First-principles data

With r²SCAN+rVV10, we obtain for Cs3Ho2TmSe6 (C2/m, monoclinic) an electron effective mass of 0.45 m_e.

Calculations on Tl6In3Br14 (P3, trigonal) with r²SCAN+rVV10 yield an electron effective mass of 19.00 m_e.

With r²SCAN+rVV10, we obtain for CdAlSbPo (R3m, rhombohedral) an electron effective mass of 0.06 m_e.

Calculations on C11H8ClN3O (P-1, triclinic) with r²SCAN+rVV10 yield an electron effective mass of 5.40 m_e.